First-principles data

With r²SCAN, we obtain for CoFe4In2 (R-3m, no. 166) (uniaxial [0001] strain of +1.5%, laterally clamped) an electronic DOS in a window of about ±0.2 eV centered on the Fermi energy of 0.601 states/eV per atom, an electron spin polarization in an energy window around E_F of -42.87 % and a highest spin moment of any atom of 2.746 μ_B.
Calculations on TaW3S7Te (P3m1) with rev-vdW-DF2 yield an E_f of -0.87 eV per atom.
Calculations on AlCo3Mn2 (Cmmm, no. 65) (uniaxially strained by -1% along [001]) with PET-OMat-S (machine-learned potential) yield an atomic volume of 11.5 Å3/atom.
Calculations on Zr5Te4 (I4/m) (-1.5% biaxial strain in the (001) plane) with GGA-PBEsol yield an electronic DOS in a window of about ±0.2 eV centered on the Fermi energy of 0.572 states/eV per atom, a strain energy per atom of 5.184 meV atom⁻¹ and a mean in-plane stress σ_∥ (positive = tensile) of -2.124 GPa.